## clean (110) surface of tungsten, reaction ZrCl4 → ZrCl3* + Cl* at a full inhibitor layer of butanethiol (bound by BuSH → C4H9S* + ½ H2; 6.1 per nm²), 1.48 nm² supercell, gas pressure 10 Pa
transition-state theory on r2SCAN+rVV10 results
remark: not checked against measurements; from a constrained structure, not a true saddle; the final products' energy is unknown; the top may be a constrained point on the way into the layer; with estimated vibrations
log10 of the site-normalized net reaction rate in s⁻¹ at 150 °C, with competing channels neglected: -39.4
log10 of the site-normalized net reaction rate in s⁻¹ at 250 °C, with competing channels neglected: -31.9
log10 of the site-normalized net reaction rate in s⁻¹ at 350 °C, with competing channels neglected: -26.8

## Si(100)-(2×1), with one H on each dimer atom, carrying the product of Mo(PhEt)2 → Mo(PhEt)* + PhEt (with further changes of bonds), H2 adsorbed, 1.18 nm² cell
optB88-vdW//r2SCAN+rVV10 results
remark: not checked against measurements; the precursor's own reaction is doubtful
molecular adsorption energy (negative if bound): -0.09 eV

## amorphous SiO2 with 4.1 OH per nm², tricarbonyl(trimethylenemethane)ruthenium adsorbed on a full inhibitor layer of benzoic acid (bound by PhCOOH + OH* → C7H5O2* + H2O; 3.4 per nm²), less one molecule per cell,, 1.45 nm² cell
r2SCAN+rVV10 results
remark: not checked against measurements; one patch of a glass that a learned potential made; the slab has a lower form
molecular adsorption energy (negative if bound): -0.82 eV

## clean (0001) surface of ruthenium, tricarbonyl(trimethylenemethane)ruthenium adsorbed on a full inhibitor layer of 1-hexene (bound by BuCHCH2 → C6H11* + ½ H2; 4.4 per nm²), less one molecule per cell,, 1.57 nm² supercell, gas pressure 10 Pa
transition-state theory on r2SCAN+rVV10 results
remark: not checked against measurements; it binds more strongly between the inhibitors; rates may be too high at low temperature; with estimated vibrations
log10 of the equilibrium fractional coverage of the molecular (non-dissociated) precursor state at 250 °C, ignoring its reactions: -5.0

## clean (111) surface of copper, reaction [C4H10O3Si]H* + Ru(EtCp)2 → [C4H10O3Si]Ru(EtCp)* + EtCpH (Ru(EtCp)2 = bis(ethylcyclopentadienyl)ruthenium) at a full inhibitor layer of butyltrihydroxysilane (bound by Si(nBu)(OH)3 → SiC4H11O3* + ½ H2; 5.4 per nm²), less one molecule per cell,, A = 1.48 nm² per cell
r2SCAN+rVV10 results
remark: not checked against measurements; from a constrained structure, not a true saddle; the reference layer relaxed to a lower form
apparent activation energy relative to the separated reactants: 4.22 eV
Ea from the adsorbed state: 4.78 eV

## model native oxide of Mo: a-MoO3, 4.1 OH nm⁻², reaction Ru(EtCp)2 → C14H17Ru* + H* (by C-H scission; Ru(EtCp)2 = bis(ethylcyclopentadienyl)ruthenium) at a full inhibitor layer of butylphosphonic acid (bound by BuPO3H2 + OH* → PC4H10O3* + H2O; 3.4 per nm²), 1.46 nm² supercell, gas pressure 10 Pa
transition-state theory on optB88-vdW//r2SCAN+rVV10 results
remark: not checked against measurements; a structure isn't fully relaxed; from a constrained structure, not a true saddle; one patch of a glass that a learned potential made; with estimated vibrations
Arrhenius parameter Ea for the rate constant from the adsorbed state at 250 °C: 2.48 eV
log10 k_fwd (k_fwd in s⁻¹, adsorbed reactant) at 250 °C: -10.3
log10 of the back-reaction rate constant in s⁻¹ at 250 °C: -1.7
lg(rf / s⁻¹) per site, reverse reaction excluded, T = 250 °C: -16.3

## uncovered cubic TaN(100) in a distorted form, tris(acetylacetonato)ruthenium adsorbed, A = 1.54 nm² per cell
r2SCAN+rVV10 results
remark: not checked against measurements; a structure isn't fully relaxed; crowded by its periodic images; the adsorbed molecule has a nearly broken bond; the ideal slab's distortion is peculiar to this cell
molecular adsorption energy (negative if bound): -7.07 eV

## clean TiN(100), bis(acetylacetonato)dicarbonylruthenium adsorbed on a full inhibitor layer of bis(dimethylamino)dimethylsilane (bound by SiMe2(NMe2)2 → SiC4H12N* + C2H6N*; 1.1 per nm²), 1.78 nm² supercell, gas pressure 10 Pa
transition-state theory on rev-vdW-DF2//r2SCAN+rVV10 results
remark: not checked against measurements; with estimated vibrations
log10 of the equilibrium fractional coverage of the molecular (non-dissociated) precursor state at 250 °C, ignoring its reactions: -8.9

## amorphous Al2O3 surface bearing 7.2 OH groups per nm², reaction C4H7O2* + H2 → nPrCOOH + H* at a full inhibitor layer of butanoic acid (bound by nPrCOOH + OH* → C4H7O2* + H2O; 4.5 per nm²), 1.11 nm² supercell, gas pressure 10 Pa
transition-state theory on r2SCAN+rVV10 results
remark: this method missed its lab check on layers' densities and losses; a higher saddle may lie on the way; one patch of a glass that a learned potential made; the loss may only thin the layer; the reference surface relaxed to a lower form; the slab has a lower form
log10 of the site-normalized net reaction rate in s⁻¹ at 150 °C, with competing channels neglected: -19.6
log10 of the site-normalized net reaction rate in s⁻¹ at 250 °C, with competing channels neglected: -15.3
log10 of the site-normalized net reaction rate in s⁻¹ at 350 °C, with competing channels neglected: -12.4
log10 of the site-normalized net reaction rate in s⁻¹ at 450 °C, with competing channels neglected: -10.3

## clean (110) surface of molybdenum, reaction C6H5* + H2 → C6H6 + H* at a full inhibitor layer of C6H6 (bound by C6H6 → C6H5* + ½ H2; 2.6 per nm²), 1.54 nm² supercell, gas pressure 10 Pa
transition-state theory on rev-vdW-DF2//r2SCAN+rVV10 results
remark: r2SCAN+rVV10 missed its lab check on layers' densities and losses
kB T² d ln k_des/dT for the gaseous product at 250 °C: 2.05 eV
lg(k_des/s⁻¹) for gaseous product desorption, T = 250 °C: -2.4

## hydroxylated (0001) face of hexagonal wurtzite ZnO with OH in bridging positions at 5.6 groups per nm², reaction Hf(NMe2)4 → Hf(NMe2)3* + NMe2* (Hf(NMe2)4 = tetrakis(dimethylamido)hafnium) at a full inhibitor layer of (dimethylamino)trimethylsilane (bound by SiMe3(NMe2) + H* → SiC3H9* + C2H7N; 2.8 per nm²), 1.44 nm² supercell, gas pressure 10 Pa
transition-state theory on r2SCAN+rVV10 results
remark: not checked against measurements; an unconfirmed saddle; in the adsorbed product the ligand only bridges to the surface; the polar slab has an unscreened field; the product can fall back, so it assumes a further step that takes 1 s; with estimated vibrations
log10 of the site-normalized net reaction rate in s⁻¹ at 150 °C, with competing channels neglected: -29.1
log10 of the site-normalized net reaction rate in s⁻¹ at 250 °C, with competing channels neglected: -27.0
log10 of the site-normalized net reaction rate in s⁻¹ at 350 °C, with competing channels neglected: -26.0

## β-Si3N4(0001) with 6.0 OH and 6.0 NH per nm², carrying the product of O-H* + Mo(PhEt)2 → O-Mo(PhEt)(PhEt·H)*, reaction Mo(PhEt)(PhEt·H)* + H2 → MoH(PhEt)(PhEt·H)* + H* (with that H on an atom that held the fragment), 1.50 nm² cell
ωB97M-V//r2SCAN+rVV10 results
remark: not checked against measurements; a product has no bond to the surface, and might desorb; other bonds change too; the reference surface relaxed to a lower form; the slab has a lower form; the surface rearranged as it relaxed
energy change of reaction from isolated reactants to adsorbed products: -0.57 eV

## amorphous HfO2 with 6.7 OH per nm², reaction O-H* + Hf(NMe2)4 → O-Hf(NMe2)3* + HNMe2 (Hf(NMe2)4 = tetrakis(dimethylamido)hafnium) at a full inhibitor layer of imidazole (bound by imidazole + OH* → C3H3N2* + H2O; 3.3 per nm²), 1.19 nm² cell
r2SCAN+rVV10 results
remark: not checked against measurements; one patch of a glass that a learned potential made
apparent activation energy relative to the separated reactants: -1.22 eV
increase in TS energy caused by the inhibitor, relative to the uninhibited surface, each at its best site: 0.84 eV
energy change of reaction from isolated reactants to adsorbed products: -1.87 eV
reaction energy from the separated reactants to the separated products: -2.21 eV

## O-MoOCl3*-bearing amorphous WO3 surface (4.1 OH per nm², representing native WOx) formed by O-H* + MoOCl4 → O-MoOCl3* + HCl, reaction MoOCl3* + H2 → MoHOCl2* + HCl, 1.46 nm² supercell, gas pressure 10 Pa
transition-state theory on HSE06-D3(BJ)//r2SCAN+rVV10 results
remark: not checked against measurements; one patch of a glass that a learned potential made; the precursor's own reaction is doubtful; the reference surface relaxed to a lower form
Arrhenius parameter Ea for the rate constant from the adsorbed state at 250 °C: 1.29 eV
log10 k_fwd (k_fwd in s⁻¹, adsorbed reactant) at 250 °C: -2.1
log10 of the back-reaction rate constant in s⁻¹ at 250 °C: 5.2
kB T² d ln k_des/dT for the gaseous product at 250 °C: 0.26 eV
lg(k_des/s⁻¹) for gaseous product desorption, T = 250 °C: 11.9
log10 of the reactive sticking coefficient at 250 °C: -14.7

## clean (111) surface of platinum, reaction Ru(tmm)(CO)3 → C7H5O3Ru* + H* (by C-H scission; Ru(tmm)(CO)3 = tricarbonyl(trimethylenemethane)ruthenium) at a full inhibitor layer of acetic acid (bound by AcOH → C2H3O2* + ½ H2; 7.2 per nm²), A = 1.67 nm² per cell
optB88-vdW//r2SCAN+rVV10 results
remark: not checked against measurements; a structure isn't fully relaxed; an inhibitor lifts off the surface, over an unknown barrier; from a constrained structure, not a true saddle; includes a rearrangement of the surface; other bonds change too; the inhibitors move aside, over an unknown barrier
apparent activation energy relative to the separated reactants: 3.46 eV
Ea from the adsorbed state: 3.91 eV
increase in TS energy caused by the inhibitor, relative to the uninhibited surface, each at its best site: 5.67 eV

## w-CoO(0001) with a bridging OH density of 5.7 × 10¹⁴ cm⁻² (Co native oxide model), reaction O-[C6H11]* + MoCl5 → O-MoCl4* + [C6H11]Cl* at a full inhibitor layer of 3-hexyne (bound by hexyne + H* → C6H11*; 2.8 per nm²), A = 1.40 nm² per cell
rev-vdW-DF2//r2SCAN+rVV10 results
remark: not checked against measurements; a higher saddle may lie on the way; an unconfirmed saddle; other bonds change too; the adsorbed precursor is ionized, so this holds only at about one per cell; this method nearly closes the oxide's gap
Ea from the adsorbed state: 2.65 eV

## clean Cu(111) vs. amorphous Ta2O5 with 4.7 OH/nm², initial uptake of bis(cyclopentadienyl)dimethylhafnium with no inhibitor, 10 Pa precursor partial pressure
transition-state theory on optB88-vdW//r2SCAN+rVV10 (no better than guessing on published processes) results
remark: r2SCAN+rVV10 missed its lab check on sticking probabilities; first steps on ideal surfaces, not a film's selectivity; one patch of a glass that a learned potential made; the limits are for a further step that takes 1 s or no time; the slab has a lower form; this approach missed its lab check on selectivity; uptake on Cu(111) may be too high; uptake on Ta2O5 may be too high
lower limit of log10 of the uptake-rate ratio Cu(111)/Ta2O5 at 150 °C: -9.4
lower limit of log10 of the uptake-rate ratio Cu(111)/Ta2O5 at 250 °C: -8.5
lower limit of log10 of the uptake-rate ratio Cu(111)/Ta2O5 at 350 °C: -7.8
upper bound on log10 of the uptake-rate ratio, Cu(111) to Ta2O5, at 150 °C: -5.5
upper bound on log10 of the uptake-rate ratio, Cu(111) to Ta2O5, at 250 °C: -5.6
upper bound on log10 of the uptake-rate ratio, Cu(111) to Ta2O5, at 350 °C: -5.6

## native-oxide model for ruthenium consisting of a disordered RuO2 layer on Ru(0001) with 3.8 OH per square nanometre, reaction O-H* + Ru(acac)3 → O-Ru(acac)2* + Hacac (Ru(acac)3 = tris(acetylacetonato)ruthenium), 1.57 nm² supercell, gas pressure 10 Pa
transition-state theory on rev-vdW-DF2//r2SCAN+rVV10 results
remark: not checked against measurements; its electronic state is in doubt; one patch of a glass that a learned potential made
kB T² d ln k_des/dT for the gaseous product at 250 °C: 1.08 eV
lg(k_des/s⁻¹) for gaseous product desorption, T = 250 °C: 8.2

## hydroxylated monoclinic ZrO2(-111) facet bearing 4.5 bridging OH groups per square nanometer, reaction O-H* + MoO2(acac)2 → O-MoO2(acac)* + Hacac (MoO2(acac)2 = bis(acetylacetonato)dioxomolybdenum), 1.33 nm² supercell, gas pressure 10 Pa
transition-state theory on r2SCAN+rVV10 results
remark: this method missed its lab check on sticking probabilities; includes a rearrangement of the surface; with estimated vibrations
Arrhenius parameter Ea for the rate constant from the adsorbed state at 250 °C: 0.99 eV
log10 of the frequency factor for reaction of the adsorbed molecule in s⁻¹ at 250 °C: 14.3
log10 k_fwd (k_fwd in s⁻¹, adsorbed reactant) at 250 °C: 4.8